DFT results

amorphous ternary oxide containing gallium and zinc in a mole ratio of 1 to 2, Zn atom (neighbours O at 1.85, 1.87 and 1.99 Å; nearest metal Zn at 3.08 Å; 4.14 Å from the defect) at an O vacancy (charge +1; the missing O was bonded to 4 Zn; nearest metals Zn at 1.8 Å, Zn at 2.2 Å, Zn at 2.2 Å, Zn at 2.5 Å and Zn at 3.3 Å) by LAK on r²SCAN geometries (remark: not checked against measurements; a learned potential made the glass; it may ionize in a larger cell; the isotropic part lacks core polarization; this form is never the stable one in HSE06) -> isotropic ⁶⁷Zn hyperfine coupling 19.2 MHz, principal ⁶⁷Zn hyperfine value (smallest in size) 18.6 MHz, principal ⁶⁷Zn hyperfine value (middle in size) 19.1 MHz, principal ⁶⁷Zn hyperfine value (largest in size) 19.9 MHz